DFT results

## Sc2SeS (R3m)
r²SCAN results
λ at the reflectance dip: 430 nm
reflectance at the dip: 18 %

## Rb3AcO3 (Imma)
r2SCAN+rVV10 results
electron DOS mass m_de: 0.46 m_0
effective density of states in the conduction band at room temperature: 7.9e+18 cm^-3
E_CB2 − E_CB1: 1.36 eV
m_h*: 2.4 m_0
m_h* (DOS): 3.8 m_0
effective valence band density of states (300 K): 1.8e+20 cm^-3